DFT results

Within DFT (LDA), a neutral Ti-on-Au antisite defect (TiAu) in AuFe$_4$Ti [#216] (simulation box of 24 atoms) is found to have a DOS within ~0.4 eV of E$_F$ of 1.026 states/eV per atom, a spin polarization around the Fermi energy of -11.45 %, a total spin magnetic moment of the cell of 23.08 μ_B and a maximum site-projected spin moment of 1.670 μ_B.

Zn$_2$AuPd$_8$ [#12] was studied in HISS, where its calculated bandgap energy equals 0.00 eV.

Sc substituting for Ca (ScCa) (15-fold site) in Ga$_3$Cu$_8$Ca$_3$ [#2] (1/6 substitution) was studied in DFT-PBEsol, where its DOS within ~0.4 eV of E$_F$ equals 0.439 states/eV per atom.

A (001) slab of Sn$_4$Ni$_2$Pd [#12] (15.2 Å thick film) was studied in DFT-PBEsol, where its DOS within ~0.2 eV of E$_F$ equals 0.567 states/eV per atom.